Computed values

Q: What does PBEsol give for GaW4S8 [F-43m]?
A: The computed E_gap is 0.00 eV.

Task: estimate the PBE+D3(BJ) result for the (010) surface of Al3As2Sb [Imm2] (18.8 Å film).
Answer: computed E_gap 0.60 eV